Computed values

clean InN(0001)-(2×2) with In adatoms, reaction HCl(g) → Cl* + H* (dissociative adsorption; Cl goes to the In adatom and H to the In rest atom) at an adatom and the nearest rest atom (bare In and bare In), cell cross-section 1.30 nm² parallel to the surface by r²SCAN+rVV10 (remark: its electronic state is in doubt; the path was followed in a higher electronic state) → length of the new Cl-In bond in the product 2.36 Å, length of the new H-In bond in the product 1.86 Å